Computed values

Q: What does GGA-PBEsol give for rhombohedral Sn2AsTe in No. 166?
A: The lowest zone-centre optic mode frequency (negative when imaginary) is 59.45 cm^-1.

As measured, unstrained ZnTe (cubic, F-43m) has a thermal conductivity of 0.18 W/(cm K) (300 K).
Task: estimate the GGA-PBEsol result for ZnTe in F-43m (+0.75% shear strain between [110] and [001]).
Answer: lowest zone-centre optic mode frequency (negative when imaginary) 181.4 cm^-1, orientation-averaged phonon thermal conductivity at 300 K 23.04 W/mK and directionally averaged lattice thermal conductivity at 300 K without isotope scattering 24.37 W/mK

Q: What does GGA-PBEsol give for rhombohedral W-Ni compound WNi4 in No. 166 (on the lattice of WPd4)?
A: The lowest zone-centre optic mode frequency (negative when imaginary) is 41.03 cm^-1.

Task: estimate the GGA-PBEsol result for orthorhombic Rh-Ni compound Rh2Ni3 in No. 71.
Answer: lowest zone-centre optic mode frequency (negative when imaginary) 109.1 cm^-1